Calculations on the band of the C-C stretch of CH3 bonded to C (mixed with the rock of CH3 bonded to C; one mode per cell) at the reacting site after the step AsH2C(CH3)3(g) → AsHC(CH3)3* + H* (at two bonded surface atoms (bare Al and bare As)) on clean AlAs(110) (computational cell 1.4 nm² in area) with rev-vdW-DF2 (remark: the product may have lower forms) yield a harmonic frequency of 800 cm^-1. Calculations on the band of the bend of OH bonded to Mo and Si (one mode per cell) at the reacting site before the step O-H* + O-MoCl4* → (O)2MoCl3* + HCl (earlier: MoCl5 binds at O-H and loses Cl as HCl) on OH-terminated amorphous SiO2 (4.1 OH nm⁻²) (computational cell 1.5 nm² in area) with r2SCAN+rVV10 (remark: such values missed their lab check in r2SCAN+rVV10; one small patch, and a learned potential made the glass) yield a harmonic frequency of 1229 cm^-1. Calculations on Ca incorporated on the Al sublattice complexed with C incorporated on the Al sublattice in alpha-aluminium oxide [R-3c, #167] (charge -2, C1 symmetry, local vibrational mode: the 2nd highest of 2, mainly a stretch of O-C) with PBEsol at r2SCAN's lattice (remark: its lab check passed, but had no case like this) yield a harmonic vibrational frequency of 982 cm^-1. Calculations on an interstitial H atom complexed with C incorporated on the O sublattice in monoclinic zirconium oxide [P21/c, #14] (charge -1, at a 4-fold site of O, C1 symmetry, local vibrational mode: the highest of 2, mainly a stretch of C-H) with PBEsol at r2SCAN's lattice (remark: the structure may be metastable in r2SCAN) yield a harmonic vibrational frequency of 2831 cm^-1. With PBEsol, we obtain for the band of the bend of CH bonded to two C and Hf (the 4th highest in wavenumber of 5 such; 5 modes per cell) at the reacting site after the step N-H* + Hf(MeCp)2Me(OMe) → N-Hf(MeCp)2(OMe)* + CH4 on β-Si3N4(0001) covered with NH2 (6.0 nm⁻²) and NH (6.0 nm⁻²) (computational cell 1.5 nm² in area) (remark: such values missed their lab check in r2SCAN+rVV10; the product may have lower forms) an intensity-weighted mean harmonic frequency of 864 cm^-1. With r2SCAN, we obtain for an interstitial N atom complexed with an interstitial H atom in monoclinic hafnium dioxide (charge +2, C1 symmetry, local vibrational mode: the 2nd highest of 4, a bend or wag of H across its bond to N) (remark: the structure may be metastable in r2SCAN) a harmonic vibrational frequency of 1395 cm^-1 and a ¹⁸O-labelled mode wavenumber in the harmonic approximation (label replacing one ¹⁶O at 1.43 Å from the N of the defect) of 1392 cm^-1. With PBEsol, we obtain for the band of the umbrella of CH3 bonded to N (4 modes per cell) at the reacting site after the step Si-H* + HfCp(NMe2)3 → Si-Hf(C5H5)(NMe2)2* + HNMe2 on Si(100)-(2×1) with the dangling bond of each dimer atom saturated by H (computational cell 1.2 nm² in area) (remark: the product may have lower forms) an intensity-weighted mean harmonic frequency of 1366 cm^-1. Calculations on the band of the up-and-down vibration of H bonded to three W (mixed with the in-plane vibration of H bonded to three W; 2 modes per cell) at the reacting site after the step H2 → H* + H* (H2 dissociates at a bond to H) on clean W(110) (computational cell 1.1 nm² in area) with PBEsol (remark: such values missed their lab check in r2SCAN+rVV10; the product may have lower forms) yield an intensity-weighted mean harmonic frequency of 1248 cm^-1. With HSE06 at r2SCAN's lattice, we obtain for an interstitial H atom complexed with F incorporated on the N sublattice in GaN (gallium mononitride) (charge +1, C1 symmetry, local vibrational mode: the 2nd highest of 4) a vibrational wavenumber in the harmonic approximation using a cell with 72 sites and a single k point of 1032 cm^-1. Calculations on a native C interstitial complexed with B incorporated on the Si sublattice in 4H-carborundum (4H polytype, charge +1, Cs symmetry, local vibrational mode: the 2nd highest of 5) with HSE06 at r2SCAN's lattice yield a harmonic vibrational frequency of 1151 cm^-1. Calculations on the band of the wag of NH2 bonded to Al and N (one mode per cell) at the reacting site after the step N2H4(g) → N2H3* + H* (at two bonded surface atoms (bare Al and bare N)) on clean AlN(10-10) (computational cell 1.2 nm² in area) with PBEsol (remark: the product may have lower forms) yield a harmonic frequency of 1155 cm^-1. With ωB97X-D3(BJ), we obtain for gaseous W(O)H⁻ (triplet, anion of: hydridooxotungsten) a harmonic vibrational wavenumber (mode 1 of 3, in increasing order) of 453 cm^-1, a harmonic vibrational wavenumber (mode 2 of 3, in increasing order) of 989 cm^-1 and a harmonic vibrational wavenumber (mode 3 of 3, in increasing order) of 1677 cm^-1. With ωB97X-D3(BJ), we obtain for gaseous SbH2Cl (name: chlorodihydridoantimony) a harmonic vibrational wavenumber (mode 1 of 6, in increasing order) of 380 cm^-1, a harmonic vibrational wavenumber (mode 2 of 6, in increasing order) of 637 cm^-1, a harmonic vibrational wavenumber (mode 3 of 6, in increasing order) of 662 cm^-1, a harmonic vibrational wavenumber (mode 4 of 6, in increasing order) of 868 cm^-1, a harmonic vibrational wavenumber (mode 5 of 6, in increasing order) of 2011 cm^-1 and a harmonic vibrational wavenumber (mode 6 of 6, in increasing order) of 2013 cm^-1. With RPBE at r2SCAN's lattice, we obtain for a native O interstitial complexed with an interstitial H atom in ordered Hf0.5Zr0.5O2 [Pc, #7] (polar orthorhombic phase, Hf and Zr in alternate (001) planes, charge -1, at a 3-fold site of O, C1 symmetry, local vibrational mode: the highest of 3 found about its light atoms, mainly a stretch of O-H) (remark: further local modes may be missing; rough, as the stretch pulls hard on its neighbours) a harmonic vibrational frequency of 3116 cm^-1.